Computed values

Cd4ZnSe2S2Te [C2]; Stillinger-Weber (force field); Voigt–Reuss–Hill shear modulus: 30.80 GPa; polycrystalline Young's modulus (Hill): 78.55 GPa; maximum zone-centre vibrational frequency of the computational cell: 410.2 cm^-1; mixing enthalpy with respect to Imm2 Cd4ZnS4Te and Imm2 Cd4ZnSe4Te: 4.662 meV atom⁻¹; Poisson's ratio ν_H in the Hill approximation: 0.275; isotropic aggregate V_P: 4.286 km/s
TiMnO4 [I-4m2, No. 119]; HSE; maximum local spin moment: 2.594 μB
Ca2Mg3Y [P4/mmm, No. 123], Cd-on-Mg substitution (14-fold site), 1 in every 12 substituted; AM05; density of states within about 0.4 eV of the Fermi energy: 0.924 states/eV per atom
PtAgO2 [P2/m, No. 10], Pd-on-Ag substitution (site 2 of 2), 1 in every 6 substituted; r²SCAN; calculated max. energy gap near E_F: 0.470 eV; calculated electronic gap between occupied and empty levels: 0.470 eV
Ba2GaTe4 [P21/m, No. 11]; r²SCAN (remark: doubtful); density of states within about 0.4 eV of the Fermi energy: 0.035 states/eV per atom
SrPtZn [P-6m2, No. 187], (11-20) surface plane, 6.5-Å-thick slab; r2SCAN+rVV10; density of states within about 0.2 eV of the Fermi energy: 0.361 states/eV per atom
corundum-type vanadium sesquioxide [R-3c, No. 167], In-on-vanadium substitution, 1 in every 16 substituted; HSE; density of states within about 0.4 eV of the Fermi energy: 0.003 states/eV per atom; total magnetic moment per cell: 30 μB; maximum local spin moment: 1.694 μB
CrV2S4 [P-1, No. 2], P-on-S substitution (5-fold site), 1 in every 16 substituted; r²SCAN (remark: doubtful); degree of spin polarisation around E_F: -1.72 %; maximum local spin moment: 2.751 μB
AuAg4 [I4/m, No. 87], (110) surface plane, 13.6-Å-thick slab; HSE (remark: doubtful); density of states within about 0.2 eV of the Fermi energy: 0.239 states/eV per atom
Ca2PtAs2, (001)-cut slab, ~10 Å thick, indexed on the ordered crystal's axes, outermost As replaced by Bi; GGA-PBEsol; work function: 4.5 eV
Mg2Cd3ZnSe6 [Cm]; r²SCAN; unit-cell parameter a: 15.66 Å; lattice constant b: 4.236 Å; c lattice constant: 10.11 Å
ScIrGa2 [P21/m], (001) surface, 9.6 Å film; r²SCAN; work function: 3.4 eV